Simulation summary

r²SCAN+rVV10 gives a freestanding (010)-oriented Hf$_{0.5}$Zr$_{0.5}$O$_2$ thin film 8 cation layers thick, cut from the ferroelectric orthorhombic Pca2_1 phase (polar axis: c, ordering: alternate Hf and Zr planes, adsorbate loading per face: 2 H$_2$O per 27 Å²) (remark: not checked against measurements) a mean surface M–(μ_4-O) bond distance of 2.17 Å, a mean Bader charge q$_B$ of μ_4-O at the surface of -1.34 e, an average bond length d$_{avg}$ between surface OH and its 1 coordinating cation of 2.01 Å, an average Bader charge per surface OH with 1 cation neighbor of -0.66 e, a ⟨d$_M$–OH⟩ for surface μ_2-OH of 2.16 Å and a mean QTAIM charge of surface OH with 2 nearest-neighbour cations of -0.68 e.
r²SCAN+rVV10 gives a free-standing (101) slab of tetragonal (P42/nmc) ZrO$_2$ with 5 cation layers (hkl for a 3.6 × 3.6 × 5.2 Å cell, surface substitution of 1 × (2 N for 3 O) per 45 Å² cell per side) (remark: not checked against measurements; it may have no barrier to the lower form; only metastable) an average bond length d$_{avg}$ of O coordinated to 4 metal atoms at the surface with higher E$_{vac}$ of 2.18 Å and an avg. O Bader charge (bound to 4 cations, higher-E$_{vac}$ face) of -1.35 e.